Simulation summary

Q: What does r²SCAN give for MgZnSi$_{2}$O$_{6}$ [C2/c, no. 15]?
A: The abs(C$_{Q}$) for Zn is 27.9 MHz, the highest-frequency Zn NQR line is 8.22 MHz, the electric field gradient (EFG) V$_{zz}$ at silicon nuclei is -2.49 ×10²¹ V/m² and the electric field gradient asymmetry η at the silicon nucleus is 0.27.

Q: What does HSE give for Ca$_{2}$MnF$_{6}$ [P4$_{2}$/mnm, no. 136]?
A: The maximum magnitude of the atomic-sphere moment μ(Mn) is 4.30 μ_B.

Q: What does r2SCAN+U shifted to the HSE06 gap give for Ca$_{2}$Cr$_{2}$O$_{7}$ [P$\bar{1}$, no. 2]?
A: The long-wavelength refractive index is 2.11, the high-frequency relative permittivity is 4.46, the refractive index at 589 nm is 2.15, the zero-frequency electronic birefringence Δn(0) is 0.165, the optical anisotropy Δn (589 nm) is 0.299 and the photon energy hν at the 1 per micron onset of direct absorption is 1.93 eV.

Task: estimate the r²SCAN result for Y$_{2}$GeSi [Pmc2$_{1}$, no. 26].
Answer: electron occupation of the 4d subshell per yttrium atom 2.2, centroid of the occupied Y 4d PDOS (E$_{F}$ = 0) -2.11 eV, electron occupation of the 4s subshell per germanium atom 1.3, centroid of the occupied Ge 4s PDOS (E$_{F}$ = 0) -9.01 eV, electron occupation of the 4p subshell per germanium atom 3.0 and centroid of the occupied Ge 4p PDOS (E$_{F}$ = 0) -3.01 eV

Task: estimate the r2SCAN+rVV10 result for SrCaSn$_{2}$As$_{2}$ [P4mm, no. 99].
Answer: average imaginary part of the interband relative permittivity (800–2500 nm) 5.8

Q: What does r2SCAN+rVV10 give for C$_{15}$H$_{14}$O$_{5}$S [P$\bar{1}$, no. 2]?
A: The enthalpy of formation is -0.25 eV/atom.

Task: estimate the r2SCAN+rVV10 result for Sn$_{3}$Sb$_{4}$ [R$\bar{3}$m, no. 166].
Answer: bulk modulus B$_{0}$ 45 GPa

Task: estimate the r2SCAN+rVV10 result for Ta3Se4S2 [P3m1].
Answer: Ta–S nearest-neighbor distance 2.49 angstrom and Ta–Se nearest-neighbor distance 2.59 angstrom

Q: What does r²SCAN give for CaIrGaAl [C2/m]?
A: The electron occupation of the 3p subshell per aluminum atom is 2.3 and the centroid of the occupied Al 3p PDOS (E$_{F}$ = 0) is -3.13 eV.

Task: estimate the r²SCAN result for CuNiMnS$_{4}$ [Imma, no. 74].
Answer: mean atomic volume 16.1 Å3/atom

Q: What does r²SCAN give for ZrTaPd4 [Cmmm]?
A: The enthalpy of formation is -0.63 eV/atom.

Task: estimate the r²SCAN result for Fe2WAl [P4/mmm].
Answer: CIE L* 76, CIELAB a* -1, b* 2 and CIE 1976 a,b chroma 2

Task: estimate the r²SCAN result for MgRuZn$_{6}$ [C2/m, no. 12].
Answer: mean atomic volume 14.3 Å3/atom

Task: estimate the r²SCAN result for Ag$_{4}$Au$_{3}$Zn$_{4}$ [Imm2, no. 44].
Answer: electron occupation of the 4d subshell per silver atom 9.9, centroid of the occupied Ag 4d PDOS (E$_{F}$ = 0) -4.93 eV, electron occupation of the 5d subshell per gold atom 9.8, centroid of the occupied Au 5d PDOS (E$_{F}$ = 0) -4.81 eV, electron occupation of the 3d subshell per zinc atom 10 and centroid of the occupied Zn 3d PDOS (E$_{F}$ = 0) -7.67 eV

Q: What does r²SCAN give for NdMnB$_{4}$ [Pbam, no. 55]?
A: The mean atomic volume is 10.5 Å3/atom.

Q: What does HSE give for Sr$_{2}$ZrSnO$_{6}$ [Fm$\bar{3}$m, no. 225]?
A: The calculated lowest direct bandgap is 5.88 eV, the calculated E$_{g}$ (with SOC) is 5.88 eV and the calculated lowest direct bandgap including spin-orbit interaction is 5.88 eV.